Formula & Symmetry & Theory & Result \\
\hline
tetragonal Y$_{2}$Rh$_{4}$Ga$_{3}$Ge & P$\bar{4}$m2 & r2SCAN & N_4d(E$_{F}$) of Y in states/(eV·Y atom) 0.68; N_4d(E$_{F}$) of Rh in states/(eV·Rh atom) 0.42; N_4s(E$_{F}$) of Ga in states/(eV·Ga atom) 0.037; N_4p(E$_{F}$) of Ga in states/(eV·Ga atom) 0.38; N_4s(E$_{F}$) of Ge in states/(eV·Ge atom) 0.032; N_4p(E$_{F}$) of Ge in states/(eV·Ge atom) 0.58 \\
Y2Ru3RhSi4 & P-4m2 & r2SCAN & N_4d(E$_{F}$) of Y in states/(eV·Y atom) 0.54; N_4d(E$_{F}$) of Ru in states/(eV·Ru atom) 0.46; N_4d(E$_{F}$) of Rh in states/(eV·Rh atom) 0.21; N_3p(E$_{F}$) of Si in states/(eV·Si atom) 0.17 \\